DFT results

Crystal; Space group; System; Theory; Result
stannite copper cadmium tin sulfide; I-42m; -; PBEsol+D3(BJ); ΔHf -0.54 eV atom⁻¹
ZrAuGa2; P4/mmm; at 1.5 GPa; GGA-PBEsol; V/N 16.9 Å³ per atom
V2SSeTe2; R3m; on the lattice of Zr2SSeTe2; rVV10; "mean nearest-neighbor separation 2.658 Å; average distance from the V site to the atoms in its nearest-neighbour shell 2.652 Å"
CuCrO2 (cuprous chromite); Cmcm; at 4.5 GPa; GGA-PBEsol; "longest O bond length in the first coordination shell 1.956 Å; change in cell volume -3.071 %"
HfSnO4; I-4m2; +0.8% biaxial strain in the (110) plane; LDA; calculated lowest direct band-gap energy E_dir 3.249 eV
CsLiHgTe2; I-4m2; -; DD-r²SCANH; calculated bandgap 1.71 eV
BaRhIrSi2; I-4m2; -; GGA-PBEsol; "ν (Hill average) 0.203; longitudinal wave velocity of the polycrystalline aggregate 4.389 km/s; polycrystalline transverse sound velocity 2.679 km/s; Debye temperature (elastic) 326.4 K"
BeCd3Te3S; Cm; -; vdW-DF3-opt2; calculated bandgap 0.91 eV
Cu2ZnGeSeS3; Cm; -; GGA-PBEsol; "polycrystalline transverse sound velocity 2.655 km/s; Debye temperature (elastic) 332.0 K"
SnGe3S3Te; Pm; -; rVV10; V/N 25.6 Å³ per atom
RbH2SeI; Pmma; -; r²SCAN+D3(BJ)-ATM; calculated bandgap 4.12 eV
PtIr2Cu3; P-6m2; +0.75% biaxial strain in the (0001) plane; r²SCAN-L; V/N 13.8 Å³ per atom